First-principles data

Sr2Ge2Si (space group C2/m) by DFT (r2SCAN) => mean atomic volume 28 Å³/atom